Simulation summary

Compound, Symmetry, Case, Functional, Density of states within about 0.2 eV of the Fermi level [states/eV per atom]
Hg2O, Pn-3m, cell parameters taken from Ag2O, r2SCAN, 0.375